Calculated properties

Task: estimate the r²SCAN+rVV10 result for AlB2-type YSi2(10-11)/P(010) (remark: this method failed a lab check: work of separation).
Answer: ideal work of separation 0.56 J m⁻²

Task: estimate the r²SCAN+rVV10 result for F-43m AlP(111)A on P-3m1 AgScSe2(0001).
Answer: ideal work of separation 1.53 J m⁻², shortest interfacial contact distance 2.33 Å and interface dipole 0.92 eV

Q: What does r²SCAN+rVV10 give for GaSb(100)/P(010)?
A: The ideal work of separation is 0.39 J m⁻², the shortest interfacial contact distance is 2.74 Å and the interface dipole is 0.04 eV.

Task: estimate the r²SCAN+rVV10 result for tetragonal ZrO2(001)/La2SiO5(100).
Answer: ideal work of separation 1.46 J m⁻², shortest interfacial contact distance 2.06 Å and interface dipole 1.72 eV